First-principles data

At the r2SCAN+rVV10 level, an unsupported ultrathin film of rutile-phase TiO2 (P42/mnm) consisting of 4 cation planes parallel to (110) ((2×1) surface cell of 38 Å², 4 HF adsorbed per side) (remark: not checked against measurements) shows an average q_Bader of surface O bound to 3 cations of -1.18 e, a mean metal–ligand bond length of surface OH species attached to 2 metal centres of 1.95 Å, an average Bader charge of surface OH bonded to 2 cations of -0.54 e and an average Bader charge of surface H2O not bonded to any cation of 0.09 e.